DFT results

r2SCAN meta-GGA gives lanthanum hafnate (space group No. 4) an electrons per atom (filled shells, La 5d) of 1.1, a band centre from the valence band top (filled shells, La 5d) of -2.18 eV, an electrons per atom (filled shells, La 4f) of 0.2, a band centre from the valence band top (filled shells, La 4f) of -1.22 eV, an electrons per atom (filled shells, Hf 5d) of 1.7 and a band centre from the valence band top (filled shells, Hf 5d) of -2.64 eV. r²SCAN+rVV10 predicts that Tl2MnNpTe4 (space group P2/m) has an electrons per atom (filled shells, Np 5f) of 4.0, a band centre from the Fermi level (filled shells, Np 5f) of -1.43 eV, an electrons per atom (filled shells, Te 5s) of 1.7, a band centre from the Fermi level (filled shells, Te 5s) of -10.93 eV, an electrons per atom (filled shells, Te 5p) of 4.5 and a band centre from the Fermi level (filled shells, Te 5p) of -2.44 eV.